Simulation summary

| crystal | symmetry | method | result |
|---|---|---|---|
| ZrNiRu$_2$B | P4/mmm | r2SCAN meta-GGA | electric field gradient (EFG) V$_{zz}$ at zirconium nuclei -2.71 ×10²¹ V/m²; electric field gradient asymmetry η at the zirconium nucleus 0.00; magnitude of the Zr quadrupole coupling constant 11.5 MHz; max. NQR freq. (Zr) 3.45 MHz; electric field gradient (EFG) V$_{zz}$ at nickel nuclei 1.81 ×10²¹ V/m²; electric field gradient asymmetry η at the nickel nucleus 0.00 |
| Fr$_3$Cu$_3$Ta$_2$S$_8$ | C2 | r2SCAN+rVV10 | average Fr Bader charge 0.84 e; average Cu Bader charge 0.47 e; average Ta Bader charge 1.97 e; average S Bader charge -0.98 e |
| BaC$_6$ | P6$_3$/mmc | r2SCAN meta-GGA | electric field gradient (EFG) V$_{zz}$ at barium nuclei -20.9 ×10²¹ V/m²; electric field gradient asymmetry η at the barium nucleus 0.00; magnitude of the Ba quadrupole coupling constant 119 MHz; max. NQR freq. (Ba) 59.7 MHz; electric field gradient (EFG) V$_{zz}$ at carbon nuclei 0.92 ×10²¹ V/m²; electric field gradient asymmetry η at the carbon nucleus 0.01 |
| vanadium dioxide fluoride | P1 | HSE06 hybrid DFT | calculated lowest direct bandgap 3.00 eV; calculated band gap including spin-orbit coupling 2.96 eV |
| Y$_2$FePt$_3$Si$_4$ | P-4m2 | r2SCAN meta-GGA | shear modulus of elasticity 57.7 GPa; modulus of elasticity 153 GPa; Poisson coefficient 0.32; ρ$_{calc}$ 9.22 g/cc; K 143 GPa; Ranganathan–Ostoja-Starzewski anisotropy index 0.39 |
| Ca$_2$SnI$_6$ | P-31m | HSE06 hybrid DFT | calculated lowest direct bandgap 3.46 eV; calculated band gap including spin-orbit coupling 3.25 eV; calculated E$_g$^dir (with SOC) 3.25 eV |
| Ca6Pt5 | Immm | r2SCAN meta-GGA | spectral width of the indefinite-permittivity range 0.00 eV; absorptive part ε$_2$ of the interband dielectric function averaged from 800 to 2500 nm 40 |
| Ca$_4$Mn$_3$O$_3$(BO$_3$)$_3$(CO$_3$) | P6$_3$ | r2SCAN+U | magnitude of the B quadrupole coupling constant 2.61 MHz; max. NQR freq. (B) 1.30 MHz; electric field gradient (EFG) V$_{zz}$ at carbon nuclei 3.16 ×10²¹ V/m²; electric field gradient asymmetry η at the carbon nucleus 0.00 |